{"compound": "4H-SiC", "space_group": "P63mc", "system": "Fe on Si's site, 4H polytype, charge +1, spin 3/2, on the hexagonal site of Si, about C3v symmetry, nucleus: Fe with 4 C at 1.94 to 1.95 Å, part of the defect and with the most spin", "method": "DD-PBE0 on HSE06 geometries", "remark": "the ground state is unsure", "site spin magnetisation (Voronoi-cell integration) [electrons]": 3.011}
{"compound": "gaseous GaMe(iBu)⁻", "system": "anion of: isobutyl(methyl)gallium", "method": "ωB97M-V//ωB97X-D3(BJ)", "ground-state multiplicity": 1}
{"compound": "exchange reaction TaI₅(g) + SiH₂Cl₂(g) → TaClI₄(g) + SiH₂ClI(g)", "method": "r2SCAN-D4//ωB97X-D3(BJ)", "remark": "not checked against measurements", "enthalpy of reaction at 298 K [kJ/mol]": -3.0}
{"compound": "gas-phase ion-pair formation e⁻ + GeMe3(CF3) → GeMe2(CF3)⁺ + CH3⁻ + e⁻", "method": "ωB97M-V//ωB97X-D3(BJ)", "remark": "not checked against measurements", "0 K thermochemical threshold energy [eV]": 10.64}
{"compound": "3C polytype of SiC (F-43m) in which tin substitutes for 1.56% of the silicon atoms (7.6×10²⁰ dopants per cm³)", "system": "neutral dopants in a periodic supercell, lattice constants fixed at the undoped r2SCAN values, -43m site symmetry", "method": "r2SCAN", "remark": "not checked against measurements", "average Sn nearest-neighbor distance [Å]": 2.084, "Sn off-centering distance [Å]": 0.00, "⟨dNN⟩ of the replaced atom in the pure host [Å]": 1.887}
{"compound": "HfO₂(1̄11) (monoclinic, hydroxylated, terminal OH 2.3/nm², bridging OH 2.3/nm²)", "system": "band of the torsion of OH bonded to Hf (mixed with the Hf-O stretch of OH bonded to Hf; one mode per cell) at the reacting site before the step OH* + EtSH → SEt* + H2O, in-plane cell area of 1.3 nm²", "method": "r2SCAN+rVV10", "share of the assigned vibration in the band [%]": 66}
{"compound": "an isolated pair of neutral Be and F atoms", "system": "lowest electronic state found, head-on collision, by centre-of-mass energy", "method": "scalar-relativistic LDA", "remark": "not checked against measurements", "distance of closest approach r0 at E = 1 eV [Å]": 0.942, "distance of closest approach r0 at E = 3 eV [Å]": 0.912, "distance of closest approach r0 at E = 10 eV [Å]": 0.837, "distance of closest approach r0 at E = 30 eV [Å]": 0.717, "distance of closest approach r0 at E = 100 eV [Å]": 0.531, "distance of closest approach r0 at E = 300 eV [Å]": 0.333}
{"compound": "CH₃C(O)CC(CH)O* + O* -> CH₂C(O)CC(CH)O* + OH* on Mo (110)", "method": "optB88-vdW//rev-vdW-DF2", "remark": "the same calculation in rev-vdW-DF2 missed its lab check", "transition-state energy relative to the separately adsorbed reactants [eV]": 1.61}
{"compound": "O vacancy near the monoclinic-HfO₂(001)/amorphous-SiO₂ interface", "system": "6.2 Å from interface 2 in a-SiO₂, coordinated by 2 Si", "method": "r2SCAN", "remark": "one site in one model; shallow levels aren't counted; includes a wider rearrangement of the stack", "lowest-energy charge state with the Fermi level at the valence-band maximum of monoclinic HfO₂ [e]": 2, "q_stable (EF at CBM of m-HfO₂) [e]": 0.00}
{"compound": "SiON wet-etch step in which HF and H₃O⁺ jointly cleave the Si-O bond of the model cluster Si(NH₂)₃-OSiH₃ in water", "system": "microsolvated by 3 additional H2O, c(preassociated etchant) = 1 mol/L, associative path", "method": "ωB97M-V/SMD//B3LYP-D4", "remark": "this method missed its lab check; probably overstates the barrier, as another protonated group would leave first", "gas-phase electronic contribution to the activation free energy at 25 °C [kJ/mol]": 88.1, "continuum solvation term of the activation Gibbs energy ΔG‡ at 25 °C [kJ/mol]": 19.0, "contribution of the zero-point energy change to the free energy of activation at 25 °C [kJ/mol]": -9.0, "thermal enthalpy part of the Gibbs energy barrier at 25 °C [kJ/mol]": 0.4, "contribution of the entropy of activation to ΔG‡ at 25 °C (−TΔS‡) [kJ/mol]": -0.6}
{"compound": "free pair of neutral technetium and gold atoms", "system": "most stable electronic state found, E = 0 for the dissociated atoms", "method": "scalar-relativistic ωB97M-V", "remark": "not checked against measurements", "potential energy of interaction with the atoms 0.4 Å apart [eV]": 7727.6, "potential energy of interaction with the atoms 0.45 Å apart [eV]": 5375.9, "potential energy of interaction with the atoms 0.5 Å apart [eV]": 3825.2, "potential energy of interaction with the atoms 0.6 Å apart [eV]": 2090.2, "potential energy of interaction with the atoms 0.7 Å apart [eV]": 1210.8, "potential energy of interaction with the atoms 0.8 Å apart [eV]": 712.1}
{"compound": "In-Zn-O in the amorphous phase (In:Zn at. ratio 1:1)", "system": "Zn atom (bonded to 3 O; to 4 O without the defect; 1.59 Å from the defect) at an O vacancy (charge 0; the missing O was bonded to 2 In and 2 Zn; nearest metals Zn at 1.6 Å, In at 2.0 Å, Zn at 2.1 Å, In at 2.3 Å and Zn at 3.4 Å)", "method": "HSE06 on r2SCAN geometries", "remark": "such values missed their lab check; a learned potential made the glass; it may ionize in a larger cell", "⁶⁷Zn quadrupole coupling constant (C_Q) [MHz]": 20.5}